formula & space group & system & functional & electron affinity [eV] \\
\hline
Al$_{2}$Te$_{5}$ & C2/m, no. 12 & (20$\bar{1}$) surface plane, Te-terminated, with Te and Al beneath, from the bulk band edges & r²SCAN+rVV10 & 3.80 \\
germanium difluoride & P2$_{1}$2$_{1}$2$_{1}$, no. 19 & (010) surface plane, terminated by a half layer of Ge, with F, F, F, F, 2 Ge and F beneath, from the bulk band edges & r²SCAN+rVV10 & 2.25 \\
O$_{2}$S$_{3}$Sb$_{2}$Sr$_{2}$ & C2/m, no. 12 & (20$\bar{1}$) surface plane, S-terminated, with Sb beneath, from the bulk band edges & DFT (r2SCAN) & 3.19 \\
Cs$_{2}$GaLi$_{3}$O$_{4}$ & Ibam, no. 72 & (011) surface plane, Li-terminated, with O beneath, from the bulk band edges & hybrid DFT (HSE06) & -1.31 \\
CdCu$_{2}$Se$_{3}$SiTe & Cm, no. 8 & (110) surface plane, terminated by a half layer of Te, with Cu beneath, from the bulk band edges & hybrid DFT (HSE06) & 4.60 \\
cesium lead carbonate fluoride & P$\bar{6}$m2, no. 187 & (0001) surface plane, CsF-terminated, with PbCO$_{3}$ beneath, from the bulk band edges & hybrid DFT (HSE06) & -0.65 \\
CdSSeZn & R3m, no. 160 & (10$\bar{1}$4) surface plane, Cd-terminated, with S beneath, from the bulk band edges & hybrid DFT (HSE06) & 3.60 \\
Cr$_{5}$InSe$_{8}$ & Cm, no. 8 & (40$\bar{1}$) surface plane, Se-terminated, with Cr, Se, 2 Se, Cr and In beneath, from the bulk band edges & DFT (r2SCAN) & 5.15 \\
AlGd$_{3}$MnS$_{7}$ & P6$_{3}$, no. 173 & (12$\bar{3}$0) surface plane, terminated by 2 S, with S beneath, from the bulk band edges & DFT (r2SCAN) & 4.22 \\
La$_{2}$O$_{2}$Pt & I4/mmm, no. 139 & (103) surface plane, O-terminated, with La beneath, from the bulk band edges & hybrid DFT (HSE06) & 2.34 \\
marcasite lithium superoxide & - & (010) surface plane, O-terminated, with Li beneath, from the bulk band edges & DFT (r2SCAN) & 5.24 \\
As$_{2}$CdSr$_{2}$ & Cmc2$_{1}$, no. 36 & (130) surface plane, Sr-terminated, with Cd beneath, from the bulk band edges & r²SCAN+rVV10 & 2.24 \\